Computed values

| compound | symmetry | case | functional | remark | result |
|---|---|---|---|---|---|
| a-In–Ga–Zn–O with cation ratio In:Ga:Zn = 2:1:1 | - | H atom (neighbours Zn at 1.68 Å (which has 3 O), Zn at 1.77 Å (3 O), In at 2.44 Å (4 O); nearest O at 2.59 and 2.69 Å) at an O vacancy with one H 2.0 Å away (charge 0; as H on metal; the missing O was bonded to 1 In, 1 Ga and 1 Zn; the metals nearest to the vacant site are Ga at 1.7 Å, In at 2.3 Å, Zn at 2.6 Å, Zn at 2.9 Å and Ga at 3.4 Å) | LAK on r²SCAN geometries | a learned potential made the glass; this form is never the stable one in HSE06 | site-projected s spin magnetisation (PAW sphere) 0.022 electrons |
| Hf-O bond breaking by HF(aq) in HfO2 modeled as a Hf(OH)3-OHf(OH)3 cluster | - | explicit solvation +1 H₂O, etchant 1 mol·L⁻¹, initial binding of the incoming group at the metal | r²SCAN-D4/SMD//B3LYP-D4 | this method missed its lab check; includes the metal's uptake of water; the metal may hold too few waters; forms with a further bridge, which can be much lower, were left out | Gibbs free energy of the product complex relative to the separated reactants at 25 °C -40.0 kJ/mol |
| 4H-SiC | - | B–Ga complex (BC–GaSi), charge-state-specific ground-state geometry | DD-r²SCAN | the pair may not be bound; not checked against measurements | relaxation volume for q = -2, EF at the VBM 9.8 Å3; charge-state -2 relaxation volume, Fermi level pinned to the conduction band edge 8.8 Å3; linear strain dependence of the formation energy under in-plane biaxial tension on (001), defect charge -2, Fermi level pinned at the valence band edge -194 meV/%; rate of change of the formation energy with uniaxial-stress tensile strain along [100], q = -2, Fermi energy at the valence band edge, lowest value over orientations -82 meV/%; maximum strain derivative of the defect formation energy over orientations, uniaxial tension along [100], charge state -2, Fermi level at the VBM -75 meV/% |
| reaction Ta((CH3)3CN)* → Ta* + (CH3)3CN* on Al-terminated Al3Ta(110) precovered with 17.2 Al per nm² | - | slab cell with a surface area of 1.4 nm² | harmonic transition-state theory on optB88-vdW//rev-vdW-DF2 | the same calculation in rev-vdW-DF2 missed its lab check on clean surfaces' barriers; the surface itself rearranges; the layer rearranges into a higher form than its reference, and a lower one may exist; an adsorbed state may be short-lived; the barrier may be far too high, as the path may not begin at the reactant's lowest pose; a lower path, on which other bonds change too, may exist; only an estimate, as no saddle converged | log10 k_fwd (s⁻¹) at 200 °C -14.2; log10 k_fwd (s⁻¹) at 300 °C -9.3; log10 k_fwd (s⁻¹) at 400 °C -5.8 |
| α-Al2O3 | R-3c | Y–vacancy complex (YAl–VO), spin state with total moment 0 μB for defect charge 0 and 1 μB for defect charge -1 | HISS | - | generalised configuration coordinate offset ΔQ between the 0 and -1 charge states 1.88 amu^½ Å; max. atomic displacement, 0/-1 0.17 Å |
| tantalum carbide TaC | Fm-3m | free-standing 0.39 nm thick (111) film, 3 atomic layers, symmetric Ta termination | r2SCAN | - | optimized spacing between layers 1 and 2, counted from the top surface 1.186 Å; optimized spacing between layers 2 and 3, counted from the top surface 1.186 Å |
| zinc-blende InP | F-43m | Pt on In's site, net spin 3 μB at charge 0 and 2 μB at charge -1 | HISS | the spin is unsure; such values missed their lab check | vertical PL energy, conduction band electron captured by the defect at q = 0 0.57 eV; vertical optical ionization energy, electron to the conduction band, initial charge state -1 1.02 eV; vertical PL energy, valence band hole captured by the defect at q = -1 0.71 eV; vertical photoionization energy for hole emission from charge state 0 1.16 eV |
| hydroxylated (101) face of α-cristobalite SiO2 with 4.9 OH nm⁻² present as single silanols | - | band of the skeletal bend at C bonded to three C and Ru (mixed with the C-C stretch of CH3 bonded to C; the highest in wavenumber of 4 such; one mode per cell) at the reacting site after the step O-H* + Ru(EtCp)(dmpd) → O-Ru(dmpd)* + EtCpH (dmpd = 2,4-dimethylpentadienyl), 1.6 nm² per periodic cell | PBEsol | not checked against measurements; the product may have lower forms | infrared intensity per cell for polarization perpendicular to the surface 4.6 km/mol |
| bare monoclinic ZrO2(001) | - | ordered monolayer of the sulfonic acid C10H5F17O3S (R-SO3H → RSO3* + H*, R = 1H,1H,2H,2H-perfluorodecyl, H* on a surface anion), 3.73 molecules per nm², 1 per cell | BEEF-vdW on rev-vdW-DF2 geometries | not checked against measurements; the surface may rebuild to a lower form | ΔE_rxn per molecule (vs uncoated surface + gas, negative if favourable) -2.97 eV |
| initially bare Ge(100), with buckled dimers (p(2×2)), then modified (added HF: 0.8 per nm²) | - | recoil ejection of H from the surface, kick along the outward normal to the H atom, which has 1 H-Ge bond to the surface and lies 0.14 Å below the highest atom, 1.28 nm² cell at 0 K | PBEsol on r²SCAN geometries | the same calculation in r2SCAN missed its lab check on differences between elements' cohesive energies | frozen-geometry removal energy E_rem of neutral H 3.09 eV |
| the reaction Si(CH3)(N(CH3)2)* → SiN(CH3)2* + CH3* on W(110) | - | - | rev-vdW-DF2 | not checked against measurements | reaction energy at infinite separation of the adsorbed species -0.18 eV |
| H2O* → OH* + H* on EtCp-precovered Ru(10-15) (1.8 EtCp/nm²) | - | slab cell with a surface area of 1.69 nm² | RPBE//rev-vdW-DF2 | not checked against measurements | reaction energy at infinite separation of the adsorbed species -0.82 eV |